Computed values

ZrAuZn (I4mm) was studied in HSE06, where its computed E_g equals 0.0 eV.